Formula  Case  Theory  Shortest bond from adsorbate As to surface Hf [Å]  Largest change in As-H bond length on adsorption [Å]
AsH3 adsorbed on bare monoclinic HfO2(-111)  coverage 0.76 per nm², intact  r²SCAN+rVV10  2.97  -0.014